Calculations on the (100) surface of Sr3Al2SnGe (space group Imm2) (10.8 Å film) with DFT (PBEsol) yield a workfunction of 3.5 eV.

With DFT (PBEsol), we obtain for the (101) surface of Sc2Cu2Bi (space group P4/mbm) (5.0 Å film) a workfunction of 3.4 eV.

Calculations on Al4Ir3Pt(110) surface (space group P4/mmm) (4.1 Å slab) with HISS (remark: doubtful) yield a workfunction of 5.0 eV.

With r2SCAN meta-GGA, we obtain for PdS2V(11-20) surface (space group P-6m2) (6.1 Å slab) a workfunction of 4.8 eV.

With DFT (PBEsol), we obtain for Ge6MoV2(001) surface (space group C222) (13.2 Å slab) a workfunction of 4.4 eV.

With r2SCAN meta-GGA, we obtain for V_Br× (site 3 of 4) in a sheet of triniobium octabromide (simulation box of 33 atoms) (remark: doubtful) a workfunction of 4.6 eV.

Calculations on the (110) surface of Rh4Pt5Zn (space group P4/mmm) (3.9 Å film) with TM yield a workfunction of 5.4 eV.

With HSE06 hybrid DFT, we obtain for a (001) film of Au5Ga2Zn2 (thickness t ≈ 10 Å (ordered-cell indices), Pt substitution at the outermost Au sites) (remark: doubtful) a workfunction of 4.2 eV.

With DFT (PBEsol), we obtain for TaTi(100) surface (space group P4/nmm) (4.9 Å slab) a workfunction of 3.6 eV.

With DFT-LDA, we obtain for a (10-10) film of CuSe2 (about 10 Å thick) a workfunction of 5.3 eV.

With BEEF-vdW, we obtain for Ba2Bi2SY2(100) surface (space group I4/mmm) (12.9 Å slab) a workfunction of 2.9 eV.

With BEEF-vdW, we obtain for Te_Se (2-fold site) in a sheet of S2Se2SnW (8.33% Te-doped) (remark: doubtful) a workfunction of 5.9 eV.

Calculations on FeGaRhRu(110) surface (space group F-43m) (8.4 Å slab) with HSE06 hybrid DFT (remark: doubtful) yield a workfunction of 4.6 eV.

With DFT (PBEsol), we obtain for a (100) film of platinum monoboride (about 8 Å thick, with cobalt in place of the outermost platinum) a workfunction of 5.3 eV.

With DFT-LDA, we obtain for Au2Ga2MgSr(10-10) surface (space group P-3m1) (11.6 Å slab) a workfunction of 4.3 eV.

With DFT (PBEsol), we obtain for a (001) film of Ti2Co7 (about 12 Å thick, with Ni for the outermost Co) a workfunction of 5.0 eV.

Calculations on FePd5(010) surface (space group Cmmm) (17.2 Å slab) with HSE06 hybrid DFT yield a workfunction of 4.8 eV.

With r2SCAN meta-GGA, we obtain for Ag2Mg6Rh(0001) surface (space group P-3m1) (8.7 Å slab) a workfunction of 3.0 eV.

Calculations on Al6Ti(100) surface (space group C2/m) (4.7 Å slab) with WC yield a workfunction of 3.8 eV.

Calculations on a (0001) film of CoIr4 (approximately 11 Å thick, {111} in cubic notation, with platinum replacing the outermost iridium) with r2SCAN meta-GGA yield a workfunction of 5.7 eV.

Calculations on L21 AlMnRh2(110) surface (6.3 Å slab) with r2SCAN+rVV10 yield a workfunction of 4.7 eV.

Calculations on CNNbTa(11-20) surface (space group P3m1) (6.0 Å slab) with rev-vdW-DF2 yield a workfunction of 4.5 eV.

Calculations on a sheet of InSb2Se (space group R3m) (N = 3 layers) with rVV10 (remark: doubtful) yield a workfunction of 5.4 eV.

Calculations on the (10-10) surface of YIrBi (space group P-62m) (6.6 Å film) with DFT (PBEsol) yield a workfunction of 3.2 eV.